According to r²SCAN, a neutral Zn interstitial in ScZnIn [P63mc] (36-atom cell) has a largest host-atom relaxation distance of 0.455 angstrom.